Computed values

According to r2SCAN+U, Cl$_6$NiV$_2$ (C2/m) (remark: the magnetic order is undecided) has a maximum local moment m$_{max}$ of 2.48 μ_B, a μ_0M_s of 0.00 T and a magnetic energy difference ΔE = E$_{other}$ − E$_{FM}$ (lowest-energy other order) of -28 meV per magnetic atom.